DFT (PBEsol) predicts that orthorhombic Mg2GaSbN4 (space group Pmc2_1, No. 26) has a calculated band gap E_g of 0.8 eV.
DFT (PBEsol) gives orthorhombic YCrFeCoC (space group Pmmm, No. 47) (-4.5% biaxial strain in (001), no Poisson relaxation) an average DOS within approximately ±0.2 eV of the Fermi level of 0.785 states/eV per atom, an electron spin polarization in an energy window around E_F of -16.47 %, a maximum local spin moment of 0.964 μ_B, a strain energy of 74.60 meV/atom and a ⟨σ_∥⟩ (tension positive) of -25.25 GPa.
r2SCAN meta-GGA predicts that tetragonal AgInAl2Te4 (space group I-4, No. 82) (remark: doubtful: it relaxed to a cell whose proportions differ from the given one's by over 8%) has a calculated direct band gap of 1.226 eV.
HSE06+BSE predicts that cubic Kr (space group Fm-3m, No. 225) (P = 6 GPa) has an E_b^exc of the direct-exciton ground state of 0.850 eV, an energy of the first bright exciton of 8.323 eV and a refractive index at 589 nm including excitonic effects of 1.729. In the lab, Kr (solid, Fm-3m) at ambient pressure shows an exciton binding energy of 1.5 eV (Frenkel exciton, gap minus lowest exciton energy) and a refractive index of 1.346 (at 546.1 nm, solid at the triple point).
DFT-LDA gives tetragonal MgMnSe2 (space group P-4m2, No. 115) (+2% biaxial strain in (001), no Poisson relaxation) a magnetic moment of 1.2 μB/atom.
rVV10 predicts that Fe7Ni2 (space group P-3m1) has an orbital moment m_orb of the most strongly magnetic element of 0.057 μ_B, a ν_VRH of 0.319, an isotropic aggregate V_P of 5.840 km s⁻¹, a S-wave velocity of the polycrystalline material of 3.014 km s⁻¹ and a θ_D^el of 441.7 K.
LAK predicts that InGa2BAs4 (space group P-4m2) (remark: doubtful: it includes the strain energy of another functional's geometry) has an enthalpy of formation of -0.2 eV per atom.
r2SCAN meta-GGA predicts that Hf2FeIn (space group P4/mmm) (remark: doubtful) has a mean magnitude of the group velocity on the Fermi surface of 2.785 10⁵ m/s.